Simulation summary

Within r²SCAN, Sn4GaPt3Y2 in P-4m2 is found to have a unscreened plasma energy of free electrons of 4.02 eV, a least unscreened plasma energy over polarisations of 2.36 eV, a lowest plasmon of 14.26 eV, a sunlight absorbed by an opaque piece of 45 %, a daylight through a 10 nm film of 22 % and a width of hyperbolic range of 0.00 eV. C14 Laves phase Tc2Ho was studied in r²SCAN, where its unscreened plasma energy of free electrons equals 4.06 eV, its least unscreened plasma energy over polarisations equals 3.95 eV, its lowest plasmon equals 10.30 eV, its plasmonic quality −ε1/ε2 at 633 nm equals 0.27, its sunlight absorbed by an opaque piece equals 32 % and its daylight through a 10 nm film equals 15 %. PtRu in Pmmn was studied in r²SCAN, where its unscreened plasma energy of free electrons equals 7.12 eV, its least unscreened plasma energy over polarisations equals 5.60 eV, its plasmonic quality −ε1/ε2 at 633 nm equals 0.90, its sunlight absorbed by an opaque piece equals 20 %, its daylight through a 10 nm film equals 9 % and its width of hyperbolic range equals 0.00 eV. Within r²SCAN, Pt4LaB in P6/mmm is found to have a unscreened plasma energy of free electrons of 3.90 eV, a least unscreened plasma energy over polarisations of 2.68 eV, a lowest plasmon of 19.50 eV, a plasmonic quality −ε1/ε2 at 633 nm of 0.13, a sunlight absorbed by an opaque piece of 40 % and a daylight through a 10 nm film of 21 %. Within r²SCAN, InZn8Au2 in C2/m is found to have a unscreened plasma energy of free electrons of 6.65 eV, a least unscreened plasma energy over polarisations of 5.40 eV, a lowest plasmon of 10.50 eV, a plasmonic quality −ε1/ε2 at 633 nm of 0.89, a sunlight absorbed by an opaque piece of 21 % and a daylight through a 10 nm film of 13 %. Ga4Ir3RhY2 in P-4m2 was studied in r²SCAN, where its unscreened plasma energy of free electrons equals 4.14 eV, its least unscreened plasma energy over polarisations equals 3.36 eV, its lowest plasmon equals 13.91 eV, its plasmonic quality −ε1/ε2 at 633 nm equals 0.10, its sunlight absorbed by an opaque piece equals 41 % and its daylight through a 10 nm film equals 23 %. Within r²SCAN, SnPt2Ba in Pnma is found to have a unscreened plasma energy of free electrons of 3.05 eV, a least unscreened plasma energy over polarisations of 2.33 eV, a lowest plasmon of 10.89 eV, a plasmonic quality −ε1/ε2 at 633 nm of 0.11, a sunlight absorbed by an opaque piece of 46 % and a daylight through a 10 nm film of 29 %. Within r²SCAN, GdRh3Si2 in P6/mmm is found to have a unscreened plasma energy of free electrons of 4.97 eV, a least unscreened plasma energy over polarisations of 2.80 eV, a lowest plasmon of 18.88 eV, a plasmonic quality −ε1/ε2 at 633 nm of 0.00, a sunlight absorbed by an opaque piece of 39 % and a daylight through a 10 nm film of 27 %. GaPd2Ca5 in I4/mcm was studied in r²SCAN, where its unscreened plasma energy of free electrons equals 2.21 eV, its least unscreened plasma energy over polarisations equals 2.03 eV, its lowest plasmon equals 9.67 eV, its plasmonic quality −ε1/ε2 at 633 nm equals 0.70, its sunlight absorbed by an opaque piece equals 38 % and its daylight through a 10 nm film equals 38 %. AlAgZr in Pnma was studied in r²SCAN, where its unscreened plasma energy of free electrons equals 2.04 eV, its least unscreened plasma energy over polarisations equals 1.85 eV, its lowest plasmon equals 13.91 eV, its plasmonic quality −ε1/ε2 at 633 nm equals 0.12, its sunlight absorbed by an opaque piece equals 43 % and its daylight through a 10 nm film equals 28 %. Rh2Sr3P in R-3c was studied in r²SCAN, where its unscreened plasma energy of free electrons equals 3.96 eV, its least unscreened plasma energy over polarisations equals 1.33 eV, its lowest plasmon equals 8.21 eV, its sunlight absorbed by an opaque piece equals 55 %, its daylight through a 10 nm film equals 46 % and its width of hyperbolic range equals 1.05 eV. Within r²SCAN, Ni4Pr3Ge4 in Immm is found to have a unscreened plasma energy of free electrons of 3.70 eV, a least unscreened plasma energy over polarisations of 2.80 eV, a lowest plasmon of 14.78 eV, a plasmonic quality −ε1/ε2 at 633 nm of 0.26, a sunlight absorbed by an opaque piece of 41 % and a daylight through a 10 nm film of 36 %.